Calculated properties

Q: What does r²SCAN give for Cs6TaNbS8 (P-43m)?
A: The mean atomic volume is 37.7 Å3/atom.

Task: estimate the r²SCAN result for ordered MnSi0.5Ge0.5 (P2_1, monoclinic) (+1.6% equibiaxial strain in (001)) (remark: doubtful).
Answer: E(ε) − E(0) 5.961 meV/atom and average in-plane stress (tensile positive) 4.525 GPa